Simulation summary

At the PET-MAD-S 1.6 (machine-learned potential) level, AsGa4In3P6 (Cm) (-2.25% biaxial strain in the (100) plane) shows an atomic volume of 22 A^3/atom.
At the DFT-r2SCAN level, Br2Cd (I-42d) shows an atomic volume of 35 A^3/atom.